Calculated properties

W(110) clean surface, reaction Co(C5H5)(CO)* → Co(C5H5)* + CO* (further dissociation; following CoCp(CO)2 → Co(C5H5)(CO)* + CO*; the grafted Co is bonded to four W of the surface), 1.13 nm² surface cell | r2SCAN+rVV10 | Bader charge of the reacting Co atom at the transition state 0.00 e | Bader charge of the reacting C atom at the transition state 0.10 e